Calculated properties

crystal, symmetry, case, theory, areal ballistic conductance for transport normal to the (001) plane [×10¹⁵ S/m²], areal ballistic conductance for transport normal to the (110) plane [×10¹⁵ S/m²], areal ballistic conductance for transport normal to the (111) plane [×10¹⁵ S/m²]
IrPSr, "P2₁3, No. 198", cell and coordinates from the r²SCAN meta-GGA, LAK, 0.188, 0.196, 0.208